{"formula": "ZrO2", "sg": "P42/nmc", "xc": "GGA-PBEsol", "highest zone-centre vibration of the computed cell [cm⁻¹]": 683.2}
{"formula": "ZnTlGaO4", "sg": "R3m", "case": "neutral gallium antisite on the thallium site (Ga_Tl), 28-atom supercell, referenced to the pure elements", "xc": "SevenNet-l3i5 (machine-learned potential)", "formation energy [eV]": -2.44}